Simulation summary

r²SCAN run on tetragonal AsMn2SiSr (space group I4mm) finished: calculated band gap = 0.0 eV
HSE run on hexagonal F2Mg (space group P-6m2) finished: calculated band gap = 7.8 eV [measured: F2Mg (P42/mnm): optical gap = 11.8 eV (single crystal, approximate one-photon absorption edge)]